Simulation summary

Within HSE06 (partly with r2SCAN force constants) + T-matrix and Boltzmann transport, a Nᵢ center in β-silicon carbide (uncharged, spin magnetic moment 1 μB) (remark: the same calculation in r2SCAN missed its lab check; leaves out scattering by the defect's spin or reorientation; may not be converged in the phonon mesh; from a small supercell, whose images affect the defect strongly) is found to have a defect concentration for a 10% reduction in lattice thermal conductivity at 300 K of 3.7e+18 per cm³ and a defect concentration for a 50% reduction in lattice thermal conductivity at 300 K of 7.3e+19 per cm³. Within PBEsol (partly with r2SCAN force constants) + T-matrix and Boltzmann transport, a Cuᵢ center in B4 zinc oxide (direction-averaged, defect charge +1, carrier-phonon scattering not included) (remark: the same calculation in r2SCAN missed its lab check on dopants that give free carriers; the defect's scattering is probably a little low) is found to have a defect concentration for a 10% reduction in lattice thermal conductivity at 300 K of 7.9e+18 per cm³ and a defect concentration for a 50% reduction in lattice thermal conductivity at 300 K of 1.5e+20 per cm³.